First-principles data

Compound  System  Theory  Remark  Mean lateral stress at the peak normal stress (tension positive) [GPa]  τ on the boundary plane at the highest normal stress [GPa]
Pb substituting for Al at the Σ9 (221)[1-10] symmetric tilt grain boundary in fcc Al  80-site bicrystal (narrowest width 5.6 Å, GBs 14 Å apart) with one Pb per 0.48 nm² of GB, stretched normal to the GB plane at 0 K with the lateral cell vectors frozen  DFT (r2SCAN)  a rearranged structure's, as it gave way in part first, so it may depend much on the loading steps  4.1  0.5
Σ43 (335)[1-10] symmetric tilt grain boundary in fcc Cu  bicrystal model of 44 sites under tension normal to the boundary plane, in-plane strain held at zero, 0 K, min. width 2.5 Å, boundary-to-boundary distance 12 Å, 450 eV basis cutoff  DFT (r2SCAN)  the cell's two boundaries interact  10.1  0.0
Bi-substituted Σ7 (321)[-111] symmetric tilt GB of fcc Au  44-site bicrystal (narrowest width 5.1 Å, GBs 12 Å apart) with one Bi per 0.32 nm² of GB, stretched normal to the GB plane at 0 K with the lateral cell vectors frozen  DFT (r2SCAN)  a rearranged structure's, as its atoms slid first  6.3  0.0